{"compound": "the gas-phase dissociation ZrCl2(NMe2) → ZrCl(NMe2) + Cl", "method": "PBE0-D3(BJ)//ωB97X-D3(BJ)", "remark": "not checked against measurements; a ground state's spin is unsure", "bond dissociation energy at 0 K [eV]": 5.37}
{"compound": "gas-phase dissociation RuMe → Ru + CH3", "method": "PBE0-D3(BJ)//ωB97X-D3(BJ)", "remark": "not checked against measurements; an atom's spin-orbit lowering may be too small", "bond dissociation energy at 0 K [eV]": 2.23}
{"compound": "bond scission in a free In(O₂CH)₃ molecule to form In(O₂CH)₂ and O₂CH", "method": "B2GP-PLYP-D3(BJ)//ωB97X-D3(BJ)", "remark": "not checked against measurements", "bond dissociation energy at 0 K [eV]": 4.30}
{"compound": "dissociation of CF₃Cl into CF₃ and Cl in the gas phase", "method": "ωB97M-V//ωB97X-D3(BJ)", "remark": "not checked against measurements", "bond dissociation energy at 0 K [eV]": 3.77}
{"compound": "the gas-phase dissociation SiFClBr → SiClBr + F", "method": "r²SCAN-D4//ωB97X-D3(BJ)", "remark": "not checked against measurements", "bond dissociation energy at 0 K [eV]": 4.88}
{"compound": "bond scission in a free WF₂(OH) molecule to form WF₂ and OH", "method": "CCSD(T)//ωB97X-D3(BJ)", "remark": "not checked against measurements; a ground state's spin is unsure", "bond dissociation energy at 0 K [eV]": 4.29}
{"compound": "gas-phase dissociation Zr(MeCp) → Zr + MeCp", "method": "ωB97M-V//ωB97X-D3(BJ)", "remark": "not checked against measurements; a ground state's spin is unsure; an atom's spin-orbit lowering may be too small", "bond dissociation energy at 0 K [eV]": 3.88}
{"compound": "the gas-phase dissociation InMeI2 → InI2 + CH3", "method": "PBE0-D3(BJ)//ωB97X-D3(BJ)", "remark": "not checked against measurements", "bond dissociation energy at 0 K [eV]": 2.40}
{"compound": "gas-phase dissociation nBuSH → nPr + CH2SH", "system": "parent molecule: 1-butanethiol", "method": "r²SCAN-D4//ωB97X-D3(BJ)", "remark": "not checked against measurements", "bond dissociation energy at 0 K [eV]": 3.10}
{"compound": "dissociation of AgCl(C₂H₄) into Ag(C₂H₄) and Cl in the gas phase", "method": "B2GP-PLYP-D3(BJ)//ωB97X-D3(BJ)", "remark": "not checked against measurements", "bond dissociation energy at 0 K [eV]": 4.16}
{"compound": "bond scission in a free W(C₂H₄)(CO)₄ molecule to form W(C₂H₄)(CO)₃ and CO", "method": "PBE0-D3(BJ)//ωB97X-D3(BJ)", "remark": "not checked against measurements", "bond dissociation energy at 0 K [eV]": 2.05}
{"compound": "the gas-phase dissociation Hf(MeCp)2Me → Hf(MeCp)Me + MeCp", "method": "r²SCAN-D4//ωB97X-D3(BJ)", "remark": "not checked against measurements", "bond dissociation energy at 0 K [eV]": 4.62}
{"compound": "gas-phase dissociation As(NMe2)2 → As(NMe2) + NMe2", "method": "ωB97M-V//ωB97X-D3(BJ)", "remark": "not checked against measurements; a ground state's spin is unsure", "bond dissociation energy at 0 K [eV]": 2.34}
{"compound": "gas-phase dissociation SiH3Me → SiH2Me + H", "method": "B2GP-PLYP-D3(BJ)//ωB97X-D3(BJ)", "remark": "not checked against measurements", "bond dissociation energy at 0 K [eV]": 3.85}
{"compound": "dissociation of SeH(SiH₃) into Se(SiH₃) and H in the gas phase", "method": "ωB97M-V//ωB97X-D3(BJ)", "remark": "not checked against measurements", "bond dissociation energy at 0 K [eV]": 3.22}
{"compound": "the gas-phase dissociation CoMe(CO) → Co(CO) + CH3", "method": "ωB97M-V//ωB97X-D3(BJ)", "remark": "not checked against measurements; spin-contaminated", "bond dissociation energy at 0 K [eV]": 2.81}
{"compound": "gas-phase dissociation Co(EtCp)H → CoH + EtCp", "method": "B2GP-PLYP-D3(BJ)//ωB97X-D3(BJ)", "remark": "not checked against measurements; spin-contaminated; an electronic state is unsure", "bond dissociation energy at 0 K [eV]": 3.69}
{"compound": "the gas-phase dissociation ZrCl3(OSiH3) → ZrCl2(OSiH3) + Cl", "method": "B2GP-PLYP-D3(BJ)//ωB97X-D3(BJ)", "remark": "not checked against measurements", "bond dissociation energy at 0 K [eV]": 5.03}
{"compound": "the gas-phase dissociation TeOF → TeF + O", "method": "ωB97M-V//ωB97X-D3(BJ)", "remark": "not checked against measurements", "bond dissociation energy at 0 K [eV]": 3.76}
{"compound": "dissociation of MgBr(NH₂) into Mg(NH₂) and Br in the gas phase", "method": "ωB97M-V//ωB97X-D3(BJ)", "remark": "not checked against measurements", "bond dissociation energy at 0 K [eV]": 4.25}
{"compound": "dissociation of WOF₄ into WOF₃ and F in the gas phase", "method": "ωB97M-V//ωB97X-D3(BJ)", "remark": "not checked against measurements", "bond dissociation energy at 0 K [eV]": 5.47}
{"compound": "vapor-phase Ni(NH₃) splitting into one nickel atom and NH₃", "method": "ωB97M-V//ωB97X-D3(BJ)", "remark": "not checked against measurements; a ground state's spin is unsure; spin-contaminated", "bond dissociation energy at 0 K [eV]": 0.71}
{"compound": "gas-phase dissociation GaMe2(NMe2) → GaMe(NMe2) + CH3", "method": "ωB97M-V//ωB97X-D3(BJ)", "remark": "not checked against measurements", "bond dissociation energy at 0 K [eV]": 3.30}
{"compound": "gas-phase dissociation InBr3(SMe2) → InBr2(SMe2) + Br", "method": "ωB97M-V//ωB97X-D3(BJ)", "remark": "not checked against measurements", "bond dissociation energy at 0 K [eV]": 3.37}